Calculated properties

rhombohedral Al1 Be2 N1 O2 in R3m, #160 by r2SCAN meta-GGA → density 3.40 g/cm³, energy above competing phases 92 meV/atom, cohesive energy 6.05 eV/atom
hexagonal Ga1 Sb1 Sn1 in P63mc, #186 by r2SCAN+rVV10 → density 5.60 g/cm³, energy above competing phases 53 meV/atom, cohesive energy 3.18 eV/atom, states at Fermi level 0.03 per eV per atom
orthorhombic dipotassium telluride in Fddd, #70 by r2SCAN meta-GGA → density 3.02 g/cm³, cohesive energy 2.41 eV/atom; vs experiment: K2Te (Fm-3m): cohesive energy 2.52 eV per atom (heats of formation); K2Te (fluorite, Fm-3m): density 2.52 g/cm³ (pycnometric)
orthorhombic La1 O5 Rh1 Si1 in P212121, #19, ISPIN = 1 by r2SCAN meta-GGA → density 6.06 g/cm³, cohesive energy 6.14 eV/atom
monoclinic Hf1 Mg4 N4 in C2/m, #12, ISPIN = 1 by r2SCAN meta-GGA → density 4.66 g/cm³, cohesive energy 4.75 eV/atom
ZrTa2O6 in P21/c by r2SCAN meta-GGA → density 8.37 g/cm³, energy above competing phases 60 meV/atom, cohesive energy 7.41 eV/atom
monoclinic Mo2 O7 Si1 in P2, #3 by r2SCAN+rVV10 → density 4.64 g/cm³, energy above competing phases 49 meV/atom, cohesive energy 6.04 eV/atom, states at Fermi level 0.23 per eV per atom
orthorhombic Cu1 O2 Pd1 in Cmme, #67 by r2SCAN+U → density 7.21 g/cm³, energy above competing phases 17 meV/atom
orthorhombic disilver telluride in Pnma, #62, ISPIN = 1 by r2SCAN+rVV10 → density 8.41 g/cm³, cohesive energy 3.02 eV/atom, states at Fermi level 0.019 per eV per atom; vs experiment: Ag2Te (P21/c): cohesive energy 2.82 eV per atom (heats of formation); Ag2Te (hessite, P21/c): density 8.402 g/cm³ (calculated from X-ray cell)
tetragonal Ca1 N6 Ni2 Y5 in P4mm, #99 by DFT (PBEsol) → density 5.75 g/cm³, energy above competing phases 59 meV/atom, states at Fermi level 0.42 per eV per atom
monoclinic Au1 Sb3 Ti2 Zn1 in Cm, #8 by r2SCAN+rVV10 → density 8.55 g/cm³, energy above competing phases 64 meV/atom, cohesive energy 3.75 eV/atom, states at Fermi level 0.16 per eV per atom
triclinic F2 Te3 Zr2 in P-1, #2 by r2SCAN+rVV10 → density 5.61 g/cm³, energy above competing phases 56 meV/atom, cohesive energy 5.12 eV/atom, states at Fermi level 0.13 per eV per atom
tetragonal Al1 B2 Rh5 Sc2 in P4/mbm, #127 by r2SCAN meta-GGA → density 8.29 g/cm³, energy above competing phases -85 meV/atom, cohesive energy 6.14 eV/atom, states at Fermi level 0.25 per eV per atom
orthorhombic Co2 Mn1 O4 Zn1 in Amm2, #38 by r2SCAN+U → density 4.88 g/cm³
triclinic P2 Pt1 S1 Y2 in P1, #1 by r2SCAN+rVV10 → density 6.62 g/cm³, energy above competing phases 107 meV/atom, cohesive energy 5.79 eV/atom, states at Fermi level 0.18 per eV per atom
V7MnGa4N4 in P63mc by r2SCAN meta-GGA → density 6.63 g/cm³, cohesive energy 4.97 eV/atom, states at Fermi level 0.488 per eV per atom